- Zr₁₃Ni₃Cu₁₇Al in P1, no. 1: DFT-r2SCAN square root of the Fermi-surface average of v_F² 1.30 10⁵ m/s